formula & system & theory & remark & result \\
\hline
gas-phase abstraction Ru(EtCp)2 + OH → Ru(cyclo[C(CHCH3)CHCHCHCH])(EtCp) + H2O & - & transition-state theory with Eckart tunneling on r²SCAN-D4//ωB97X-D3(BJ) & not checked against measurements; overstated, as the saddle lies below the reactants & log10(k$_∞$/cm³ molecule⁻¹ s⁻¹) at 100 °C -9.3; log10(k$_∞$/cm³ molecule⁻¹ s⁻¹) at 200 °C -9.3; log10(k$_∞$/cm³ molecule⁻¹ s⁻¹) at 300 °C -9.6; log10(k$_∞$/cm³ molecule⁻¹ s⁻¹) at 400 °C -9.9 \\
aqueous Si(GeH$_3$)F$_2$-GeH$_3$ + F⁻ reaction (Si–Ge cleavage, SiGe cluster model) & associative pathway, 3 additional explicit waters, etchant concentration 1 mol/L & LC-ωPBE-D3(BJ)/SMD//B3LYP-D4 & this method missed its lab check & ΔG(separated reactants → product complex) at 25 °C -95.5 kJ mol⁻¹ \\